Simulation summary

RPBE//r2SCAN+rVV10 run on GaP(110) (clean surface), reaction InCH3(g) → InCH3* (adsorption of a growth species), in-plane supercell area of 1.25 nm² (remark: not checked against measurements) finished: adsorption energy (negative if bound) = -1.21 eV
rev-vdW-DF2 run on atomic Cl on the Al-terminated γ-TiAl(110) surface, indices of the four-atom cell, 1.5 Cl atoms/nm², most stable site (remark: this method missed its lab check on pure metals) finished: adsorption energy (Cl taken from gaseous HCl minus ½ H2, negative if exothermic) = -1.38 eV
r2SCAN+rVV10 on rescaled rev-vdW-DF2 geometries run on atomic P on the Nb(110) surface, 1.6 P atoms/nm², most stable site (remark: the same calculation in rev-vdW-DF2 missed its lab check on pure metals) finished: adsorption energy (P taken from gaseous PH3 minus 3/2 H2, negative if exothermic) = -2.35 eV
HSE06-D3(BJ) on r2SCAN+rVV10 geometries run on one H2 molecule on free-standing monolayer 1H-MoS2 with two neighbouring S vacancies in the upper face (remark: r2SCAN+rVV10 missed its lab check on the few such cases measured; the molecule can also react with the sheet) finished: adsorption energy (in its physisorption well on the upper side, negative if bound) = -0.101 eV